1. Ba2NH in R-3m, -0.5% biaxial strain in the (0001) plane: PET-OMat-S (machine-learned potential) energy relative to the unstrained cell 0.305 meV/atom, mean in-plane stress, positive in tension -0.397 GPa
2. tetragonal GaYN2 in P-4m2, under biaxial strain of +1.5% in the (110) plane, other dimensions fixed: PET-MAD-S 1.6 (machine-learned potential) energy relative to the unstrained cell 6.051 meV/atom, mean in-plane stress, positive in tension 4.241 GPa
3. rocksalt lanthanum monophosphide, -1.5% strain applied along the [001] axis: r2SCAN energy relative to the unstrained cell 3.336 meV/atom, uniaxial stress, positive in tension -2.598 GPa
4. rhombohedral C (carbon) in R-3m, (0001)-plane biaxial strain: -4.5%: optB88-vdW energy relative to the unstrained cell 152.6 meV/atom, mean in-plane stress, positive in tension -67.34 GPa
5. orthorhombic GeSi3 in Fmm2, +1% strain applied along the [100] axis: SCAN energy relative to the unstrained cell 1.199 meV/atom, uniaxial stress, positive in tension 1.712 GPa
6. rhombohedral AlGaN2 in R-3m, +1.6% strain applied along the [0001] axis: PBE energy relative to the unstrained cell 3.798 meV/atom, uniaxial stress, positive in tension 8.569 GPa
7. hcp Ag in P63/mmc, +1% biaxial strain in the (0001) plane, other dimensions held: PBEsol (remark: doubtful) energy relative to the unstrained cell 2.520 meV/atom
8. B2 MgAu in Pm-3m, -2.4% uniaxial strain along [001]: EAM (force field) energy relative to the unstrained cell -0.848 meV/atom, uniaxial stress, positive in tension 0.559 GPa
9. hexagonal lanthanum sesquioxide in P-3m1, (0001)-plane biaxial strain: -2.4%: PBEsol energy relative to the unstrained cell 14.76 meV/atom, mean in-plane stress, positive in tension -6.237 GPa
10. rocksalt titanium(IV) carbide, strained +1.12% in shear between [110] and [001]: MACE-MPA-0 (machine-learned potential) energy relative to the unstrained cell 0.713 meV/atom, shear stress 2.007 GPa
11. trigonal ZnMgSSe in P3m1, under biaxial strain of -1.5% in the (0001) plane, other dimensions fixed: LDA energy relative to the unstrained cell 4.728 meV/atom, mean in-plane stress, positive in tension -2.318 GPa
12. alpha-quartz silicon(IV) oxide, under biaxial strain of +2.4% in the (0001) plane, other dimensions fixed: PET-OMAD-S (machine-learned potential) energy relative to the unstrained cell 3.797 meV/atom, mean in-plane stress, positive in tension 1.841 GPa
13. Sn2GeSi in P-4m2, +3% uniaxial strain along [001]: r2SCAN energy relative to the unstrained cell 5.667 meV/atom, uniaxial stress, positive in tension 2.294 GPa
14. cubic BAs in F-43m, +2% biaxial strain in the (001) plane: PET-OMat-S (machine-learned potential) energy relative to the unstrained cell 9.234 meV/atom, mean in-plane stress, positive in tension 5.222 GPa
15. YScGaN3 in P3m1, -1.5% biaxial strain in the (0001) plane: PET-MAD-S 1.6 (machine-learned potential) energy relative to the unstrained cell 7.505 meV/atom, mean in-plane stress, positive in tension -7.020 GPa
16. GaAs (gallium monoarsenide), uniaxial [110] strain of +2.4%, laterally clamped: GFN1-xTB (tight binding) energy relative to the unstrained cell 4.153 meV/atom, uniaxial stress, positive in tension 2.228 GPa
17. cubic perovskite potassium metatantalate, (001)-plane biaxial strain: +0.75%: PET-MAD-S 1.6 (machine-learned potential) energy relative to the unstrained cell 1.897 meV/atom, mean in-plane stress, positive in tension 3.158 GPa
18. wurtzite carborundum, strained +1.5% in shear between [0001] and [11-20]: PET-MAD-S 1.6 (machine-learned potential) energy relative to the unstrained cell 1.024 meV/atom, shear stress 2.137 GPa
19. tetragonal Zn2SSe in P-4m2, (001)-plane biaxial strain: -2%: PET-OMAD-S+D3(BJ) (machine-learned potential) energy relative to the unstrained cell 4.316 meV/atom, mean in-plane stress, positive in tension -1.754 GPa
20. zincblende SiGe, (001)-plane biaxial strain: -1.6%: PET-OMat-S (machine-learned potential) energy relative to the unstrained cell 5.260 meV/atom, mean in-plane stress, positive in tension -2.372 GPa
21. wurtzite zinc monosulfide in P6_3mc, uniaxial [0001] strain of +2.4%, laterally clamped: SevenNet-0 (machine-learned potential) energy relative to the unstrained cell 4.294 meV/atom, uniaxial stress, positive in tension 2.806 GPa
22. rhombohedral ZnMgSe2 in R-3m, (0001)-plane biaxial strain: +1%: SevenNet-l3i5 (machine-learned potential) energy relative to the unstrained cell 1.629 meV/atom, mean in-plane stress, positive in tension 1.272 GPa
23. fluorite-type SrCl2 in Fm-3m, +1% biaxial strain in the (001) plane: LDA energy relative to the unstrained cell 1.502 meV/atom, mean in-plane stress, positive in tension 0.878 GPa
24. zinc-blende AlAs in F-43m, -0.5% uniaxial strain along [111]: GFN1-xTB (tight binding) energy relative to the unstrained cell 0.157 meV/atom, uniaxial stress, positive in tension -0.481 GPa
25. zinc-blende GaSb in F-43m, -2.4% biaxial strain in the (001) plane: r2SCAN energy relative to the unstrained cell 9.744 meV/atom, mean in-plane stress, positive in tension -2.366 GPa
26. trigonal AlGaP2 in P3m1, (0001)-plane biaxial strain: -2%: GFN1-xTB (tight binding) energy relative to the unstrained cell 8.939 meV/atom, mean in-plane stress, positive in tension -3.410 GPa
27. ScAlN2 in R3m, -0.5% uniaxial strain along [1-100]: SevenNet-0+D3(BJ) (machine-learned potential) energy relative to the unstrained cell 0.191 meV/atom, uniaxial stress, positive in tension -0.999 GPa
28. layered lithium cobalt dioxide, (0001)-plane biaxial strain: -1.5%: PET-OMAD-S (machine-learned potential) energy relative to the unstrained cell 5.202 meV/atom, mean in-plane stress, positive in tension -7.214 GPa
29. CuAu-ordered InGaP2 in P-4m2, -1.5% biaxial strain in the (001) plane: PET-OMat-S+D3(BJ) (machine-learned potential) energy relative to the unstrained cell 3.401 meV/atom, mean in-plane stress, positive in tension -1.642 GPa
30. wurtzite GaN in P63mc, +1.5% biaxial strain in the (0001) plane: Stillinger-Weber (force field) energy relative to the unstrained cell 6.531 meV/atom, mean in-plane stress, positive in tension 5.995 GPa
31. orthorhombic BN (boron nitride) in Fmm2, (010)-plane biaxial strain: -1.5%: rev-vdW-DF2 energy relative to the unstrained cell 14.04 meV/atom, mean in-plane stress, positive in tension -17.22 GPa
32. NaN3 in R-3m, +1.6% biaxial strain in the (0001) plane: LDA energy relative to the unstrained cell 0.929 meV/atom, mean in-plane stress, positive in tension 0.671 GPa